Computed values

Formula & Space group & Case & Theory & Result \\
\hline
MgSc2Zr & P4mm & - & DFT-r2SCAN & ρ$_{ab}$ (phonon-limited, 300 K) 41.62 μΩ cm; c-axis electron-phonon resistivity at 300 K 118.1 μΩ cm; electron-phonon coupling constant λ 0.298; electron mean free path λ (300 K) 4.101 nm \\
Ge$_2$As$_2$Te$_5$ & P$\bar{3}$m1 & -1.5% uniaxial strain along [11-20] & DFT (LDA) & mean atomic volume 26 A^3/atom \\
MgZnSn$_2$As$_4$ (magnesium zinc tin arsenide) & I$\bar{4}$ & -1% biaxial strain in the (100) plane & DFT (LDA) & strain energy E$_s$ 1.242 meV/atom; avg. in-plane stress (+ = tension) -0.771 GPa \\
AlInAsSb & Pmmn & - & DFT-PBEsol & lattice parameter along the a axis 4.881 Å; length of lattice vector b 5.643 Å; c lattice constant 6.511 Å; mass per unit volume 6.268 g/cm3; mean nearest-neighbor separation 2.811 Å \\